Computed values

VASP (PBE) gives the Ag film grown at 252 K and 0.01 ML/s on the Pd(100) substrate strained by +2% a migration barrier over a descending step of 0.491 eV, a base-10 logarithm of the areal density of islands in cm⁻² of 12.85, an uncovered seed fraction at 1 ML of 18.3 % and a share of atoms swapped into the seed layer of 0.0 %.